Q: What does r2SCAN+rVV10//rev-vdW-DF2 give for the reaction Cu(hfac)(vtms)(g) + 3 Al(CH3)3(g) → CuAl2(s) + Al(hfac)(CH3)2(g) + vtms(g) + 7/3 CH3CCH(g) + 35/6 H2(g) (hfac: hexafluoroacetylacetonate, vtms: vinyltrimethylsilane, SiC5H12) (remark: this method missed its lab check, putting depositions too far uphill)?
A: The ZPE-uncorrected reaction energy (electronic energies only) is 4.78 eV, the Gibbs free energy change at 200 °C for gaseous reactants and products each at 1 bar is 0.64 eV, the Gibbs free energy change at 300 °C for gaseous reactants and products each at 1 bar is -0.02 eV and the Gibbs free energy change at 400 °C for gaseous reactants and products each at 1 bar is -0.69 eV.

Q: What does r2SCAN+rVV10//rev-vdW-DF2 give for the reaction Ru(acac)2(CO)2(g) + 2 SiH4(g) → Ru(s) + 2 SiH3OC(CH3)(CHC(CH3)(O))(g) + 1/4 Hacac(g) + 3/4 CO2(g) (Hacac: acetylacetone (enol), acac: acetylacetonate) (remark: this method missed its lab check, putting depositions too far uphill)?
A: The ZPE-uncorrected reaction energy (electronic energies only) is -1.29 eV, the Gibbs free energy change at 200 °C for gaseous reactants and products each at 1 bar is -1.21 eV, the Gibbs free energy change at 300 °C for gaseous reactants and products each at 1 bar is -1.23 eV and the Gibbs free energy change at 400 °C for gaseous reactants and products each at 1 bar is -1.26 eV.

Task: estimate the RPBE//rev-vdW-DF2 result for the reaction Co(tmeda)Cl2(g) + 2 SiH3CH3(g) → CoSi2(s) + tmeda(g) + C2H4(g) + 3 H2(g) + 2 HCl(g) (tmeda: tetramethylethylenediamine) (remark: this method missed its lab check, putting depositions too far uphill).
Answer: ZPE-uncorrected reaction energy (electronic energies only) 1.02 eV, Gibbs free energy change at 200 °C for gaseous reactants and products each at 1 bar -1.52 eV, Gibbs free energy change at 300 °C for gaseous reactants and products each at 1 bar -1.97 eV and Gibbs free energy change at 400 °C for gaseous reactants and products each at 1 bar -2.43 eV

Task: estimate the RPBE//rev-vdW-DF2 result for the reaction 20 Mo(s) + Mo(PF3)6(g) → 6 Mo3P(s) + 3 MoF6(g) (remark: this method missed its lab check, putting depositions too far uphill).
Answer: ZPE-uncorrected reaction energy (electronic energies only) -2.71 eV, Gibbs free energy change at 200 °C for gaseous reactants and products each at 1 bar -4.50 eV, Gibbs free energy change at 300 °C for gaseous reactants and products each at 1 bar -4.80 eV and Gibbs free energy change at 400 °C for gaseous reactants and products each at 1 bar -5.11 eV

Task: estimate the RPBE//rev-vdW-DF2 result for the reaction Rh(C2H4)2Cp(g) + 5/4 chd(g) → Rh(s) + 25/12 C6H6(g) + 2 C2H4(g) + 5/4 H2(g) (chd: 1,3-cyclohexadiene) (remark: this method missed its lab check, putting depositions too far uphill).
Answer: ZPE-uncorrected reaction energy (electronic energies only) -1.00 eV, Gibbs free energy change at 200 °C for gaseous reactants and products each at 1 bar -3.29 eV, Gibbs free energy change at 300 °C for gaseous reactants and products each at 1 bar -3.69 eV and Gibbs free energy change at 400 °C for gaseous reactants and products each at 1 bar -4.10 eV

Task: estimate the r2SCAN+rVV10//rev-vdW-DF2 result for deposition of solid Mo from gaseous MoO2Br2 and CH3CH2OH by MoO2Br2 + 3 CH3CH2OH → Mo + 3 CH3CHO + 2 HBr + 2 H2O, with all other species gaseous (remark: this method missed its lab check, putting depositions too far uphill).
Answer: ZPE-uncorrected reaction energy (electronic energies only) 3.55 eV, Gibbs free energy change at 200 °C for gaseous reactants and products each at 1 bar 1.01 eV, Gibbs free energy change at 300 °C for gaseous reactants and products each at 1 bar 0.57 eV and Gibbs free energy change at 400 °C for gaseous reactants and products each at 1 bar 0.14 eV

Task: estimate the optB88-vdW//rev-vdW-DF2 result for the reaction IrCp(CO)2(g) + 2 H2O(g) → Ir(s) + 3/4 CpH(g) + 3/4 CO2(g) + 5/2 CO(g) + 9/4 H2(g) (remark: this method missed its lab check, putting depositions too far uphill).
Answer: ZPE-uncorrected reaction energy (electronic energies only) 2.34 eV, Gibbs free energy change at 200 °C for gaseous reactants and products each at 1 bar -0.22 eV, Gibbs free energy change at 300 °C for gaseous reactants and products each at 1 bar -0.64 eV and Gibbs free energy change at 400 °C for gaseous reactants and products each at 1 bar -1.06 eV

Q: What does r2SCAN+rVV10//rev-vdW-DF2 give for the reaction Ti(N(CH3)2)4(g) + 2 SiH2I2(g) → TiSi2(s) + 4 CH3NCH2(g) + 2 H2(g) + 4 HI(g) (remark: this method missed its lab check, putting depositions too far uphill)?
A: The ZPE-uncorrected reaction energy (electronic energies only) is 8.06 eV, the Gibbs free energy change at 200 °C for gaseous reactants and products each at 1 bar is 2.77 eV, the Gibbs free energy change at 300 °C for gaseous reactants and products each at 1 bar is 1.85 eV and the Gibbs free energy change at 400 °C for gaseous reactants and products each at 1 bar is 0.91 eV.

Task: estimate the optB88-vdW//rev-vdW-DF2 result for MoSi2(s) formation via Mo(C6H6)2(g) + 2 SiH4(g) → MoSi2(s) + 2 C6H6(g) + 4 H2(g) (remark: this method missed its lab check, putting depositions too far uphill).
Answer: ZPE-uncorrected reaction energy (electronic energies only) -2.97 eV, Gibbs free energy change at 200 °C for gaseous reactants and products each at 1 bar -4.73 eV, Gibbs free energy change at 300 °C for gaseous reactants and products each at 1 bar -5.08 eV and Gibbs free energy change at 400 °C for gaseous reactants and products each at 1 bar -5.43 eV

Q: What does RPBE//rev-vdW-DF2 give for the reaction Ir(CH2CHCH2)3(g) + Al(CH3)3(g) → IrAl(s) + 6 C2H4(g) (remark: this method missed its lab check, putting depositions too far uphill)?
A: The ZPE-uncorrected reaction energy (electronic energies only) is -1.14 eV, the Gibbs free energy change at 200 °C for gaseous reactants and products each at 1 bar is -4.05 eV, the Gibbs free energy change at 300 °C for gaseous reactants and products each at 1 bar is -4.62 eV and the Gibbs free energy change at 400 °C for gaseous reactants and products each at 1 bar is -5.17 eV.

Q: What does optB88-vdW//rev-vdW-DF2 give for the reaction 3 Rh(C2H4)2Cp(g) + 2 Si2H6(g) → Rh3Si4(s) + 3 CpH(g) + 6 C2H4(g) + 9/2 H2(g) (remark: this method missed its lab check, putting depositions too far uphill)?
A: The ZPE-uncorrected reaction energy (electronic energies only) is -4.55 eV, the Gibbs free energy change at 200 °C for gaseous reactants and products each at 1 bar is -10.19 eV, the Gibbs free energy change at 300 °C for gaseous reactants and products each at 1 bar is -11.30 eV and the Gibbs free energy change at 400 °C for gaseous reactants and products each at 1 bar is -12.38 eV.

Q: What does rev-vdW-DF2 give for the reaction Ni(CO)4(g) → Ni(s) + 4 CO(g) (remark: this method missed its lab check, putting depositions too far uphill)?
A: The ZPE-uncorrected reaction energy (electronic energies only) is 2.85 eV, the Gibbs free energy change at 200 °C for gaseous reactants and products each at 1 bar is 0.69 eV, the Gibbs free energy change at 300 °C for gaseous reactants and products each at 1 bar is 0.28 eV and the Gibbs free energy change at 400 °C for gaseous reactants and products each at 1 bar is -0.12 eV.